Computed values

| formula | symmetry | functional | calculated bandgap energy [eV] |
|---|---|---|---|
| MgFeIrSn | F-43m | rSCAN | 0.00 |
| V4Cd5O12 | C2/c | DFT-LDA | 0.00 |